First-principles data

## rhombohedral ordered Ga0.875Al0.125P0.25Sb0.75 (space group R3m)
r2SCAN results
E_form: -0.25 eV per atom

## EuC2 (space group C2/c)
r2SCAN results
E_form: -0.27 eV per atom
experimental value: EuC2 (phase not stated): formation enthalpy -15 kcal/mol (298 K)

## tetragonal Au5NiP (space group P4/mmm)
PET-OMat-S (machine-learned potential) results
E_form: 0.15 eV per atom

## monoclinic MnRuCl6 (space group C2/m)
rev-vdW-DF2 results
E_form: -0.83 eV per atom

## orthorhombic Co4Pt3 (space group Imm2)
r2SCAN results
remark: doubtful: it includes the strain energy of another functional's geometry
E_form: -0.08 eV per atom

## monoclinic NbSBr2 (space group C2)
r2SCAN+rVV10 results
remark: doubtful: it includes the strain energy of another functional's geometry
E_form: -1.17 eV per atom

## hexagonal tin carbide (space group P63/mmc)
N12 results
remark: doubtful: it includes the strain energy of another functional's geometry
E_form: 1.29 eV per atom

## trigonal Hf3S2Se2Te2 (space group P3m1)
r2SCAN+D3(BJ) results
E_form: -1.46 eV per atom